Calculated properties

Within PBEsol, a (11-20)-oriented film of GdCuO2 (gadolinium copper oxide) (about 7 Å thick (on the ordered crystal's own axes), with Co for the outermost Gd) is found to have a highest spin moment of any atom of 6.854 μ_B. P substituting for Se (site 2 of 5) in a sheet of W2Mo3Se10 (1 in 20) was studied in PBEsol (remark: doubtful: the result may have an error that comes from the set-up or the analysis), where its highest spin moment of any atom equals 0.192 μ_B. The (110) facet of K2MnHgCl6 (potassium manganese mercury chloride) [P-1, triclinic] (3.6 Å film) was studied in PBEsol (remark: not the ground state), where its highest spin moment of any atom equals 4.288 μ_B. The (110) surface of HfCrRuAl [F-43m] (11.0 Å film) was studied in r2SCAN+SOC, where its highest spin moment of any atom equals 3.540 μ_B and its maximum absolute local orbital moment equals 0.040 μ_B. H4MnAs3NS6 [R3, rhombohedral] was studied in LDA, where its highest spin moment of any atom equals 4.616 μ_B. Within HSE12, LiTiSi2O6 pyroxene is found to have a highest spin moment of any atom of 0.759 μ_B. Within r²SCAN, TlCr5S8 [C2/m] (remark: not the ground state) is found to have a highest spin moment of any atom of 2.907 μ_B. Within GAM, ZnMn3O7 (zinc manganese oxide) [R-3, rhombohedral] (remark: not the ground state) is found to have a highest spin moment of any atom of 3.070 μ_B.